Calculated properties

HSE06 on r2SCAN geometries predicts that an In atom (bonded to 6 O; 2.68 Å from the defect) at an O vacancy holding two H (charge +2; as one H on metal and a hydroxyl; the missing O was bonded to 4 In; nearest metals In at 2.1 Å, In at 2.2 Å, In at 2.3 Å, In at 2.7 Å and In at 3.6 Å) in amorphous In-Ga-Zn oxide (In:Ga:Zn = 4:1:1) (remark: such values missed their lab check, which had only other elements; a learned potential made the glass; includes a lasting rearrangement of the glass) has a ¹¹⁵In C_Q of -191 MHz.

LAK on r2SCAN geometries gives a Zn atom (bonded to 4 O; 3.59 Å from the defect) at an O vacancy holding one H (charge +1; as H on metal; the missing O was bonded to 3 In and 1 Ga; nearest metals Ga at 1.9 Å, In at 2.2 Å, In at 2.4 Å, In at 2.5 Å and Ga at 3.4 Å) in a-InGaZnO (In:Ga:Zn = 2:1:2) (remark: such values missed their lab check; a learned potential made the glass) a nuclear quadrupole coupling constant C_Q of ⁶⁷Zn of 24.1 MHz.